According to DFT (LDA), In<sub>5</sub>GaAs<sub>2</sub>N<sub>4</sub> (Cm) has a density of states within about 0.4 eV of the Fermi energy of 0.072 states/eV per atom.

According to PBE0@PBE, a neutral Te interstitial (Te<sub>i</sub>) in BiSb<sub>3</sub>Se<sub>2</sub>Te<sub>4</sub> (Cm) (30-atom cell) has a computed maximum gap around the Fermi energy of 0.992 eV and a computed E<sub>LUMO</sub> − E<sub>HOMO</sub> of 0.992 eV.